DFT results

NbCo2Pb in Fm-3m (keeping the NbCo2Sn lattice) was studied in r²SCAN, where its reflectance at 589 nm equals 58.79 %, its refractive index at 589 nm equals 5.876, its extinction coefficient at 589 nm equals 3.122, its refractive index at 193 nm equals 1.768 and its extinction coefficient at 193 nm equals 2.519.